Calculated properties

| Crystal | Symmetry | System | Theory | Surface energy per unit area [J m-2] |
|---|---|---|---|---|
| MgSc₂SnO₆ | P-3m1 | (10-10) slab, 11.6-Å-thick slab | DFT (r2SCAN) | 0.80 |